First-principles data

Zr-doped β-Ga2O3 (C2/m, 2.5% of Ga sites substituted, 9.5×10²⁰ cm⁻³), periodic array of neutral dopants, site beside 6 O, at the undoped r2SCAN lattice / r²SCAN (remark: not checked against measurements) / change from spin-orbit coupling in the Fermi level's depth in the band (undoped host with as many electrons in rigid bands): 0.000 eV
Si-site-doped SiGe (F-43m) with 7.3×10²⁰ Tl atoms per cm³ (3.12% of that sublattice), ordered alloy, neutral dopants in a periodic supercell, undoped r2SCAN lattice parameters / r²SCAN (remark: not checked against measurements) / change from spin-orbit coupling in the Fermi level's depth in the band (undoped host with as many holes in rigid bands): 0.055 eV